Computed values

formula & space group & case & theory & remark & result \\
\hline
H$_8$K$_2$Zn$_3$ & Pc & - & r²SCAN & - & volume 14.6 Å³/atom \\
PbMgF6 & R-3 & - & HSE06 & - & theoretical least direct gap 5.49 eV \\
weberite-type La3TaO7 & Cmcm & Ca on La's site & r²SCAN, against HSE06's band edges & - & defect's deepest level, from the nearer band edge 0.96 eV; defect's acceptor level, above the valence-band top 0.96 eV; defect's classical barrier to capture 0.88 eV; peak energy of the acceptor's emission 2.41 eV \\
Zn(SH)2 & Fdd2 & - & r²SCAN & - & volume 16.8 Å³/atom \\
O$_{32}$Sb$_{12}$Ta$_3$V & P1 & - & r²SCAN & - & energy above competing phases 37 meV/atom; cohesive energy 4.97 eV/atom \\
NiSb$_2$Y$_2$ & I$\bar{4}$2d & - & r²SCAN+rVV10 & - & formation energy -1.14 eV/atom \\
Li$_4$O$_6$TeZn & C2 & (10$\bar{1}$) surface & r²SCAN & - & surface energy 1.02 J/m2 \\
TcSi23O48 & C2 & - & r²SCAN & the magnetic order is undecided & net magnetic moment 0.04 μB/atom \\